Calculated properties

Compound & Space group & Theory & Remark & E_f [eV per atom] \\
\hline
TlCuTiSe3 & P21/m & LDA & doubtful: it includes the strain energy of another functional's geometry & -0.70 \\
PtV11 & Immm & PET-OMAD-S (machine-learned potential) & - & -0.17 \\